First-principles data

| Compound | Case | Method | Remark | O K-edge absorption onset at a cross section of 0.25 Mb [eV] | O K-edge XAS intensity-weighted average energy (IWAE, 528–548 eV) [eV] | Position of the 1st of 3 absorption peaks at the O K edge [eV] | Position of the 2nd of 3 oxygen K-edge absorption peaks [eV] | Position of the 3rd of 3 oxygen K-edge X-ray absorption peaks [eV] |
|---|---|---|---|---|---|---|---|---|
| reduced-density amorphous InGaZnO4 (ρ = 4.75 g cm⁻³) | O atom (neighbours Zn at 2.00 Å (which has 4 O), In at 2.03 Å (6 O), In at 2.09 Å (5 O); 3.78 Å from the defect) at an O vacancy (charge 0; the missing O was bonded to 3 In; nearest metals In at 1.9 Å, In at 2.1 Å, In at 2.4 Å, Ga at 3.3 Å and Ga at 3.6 Å), 1 eV broadening, energy scale calibrated to ZnO's measured peak | LAK with a full core hole on r2SCAN geometries | such values missed their lab check; a learned potential made the glass | 531.01 | 538.25 | 534.8 | 538.5 | 545.8 |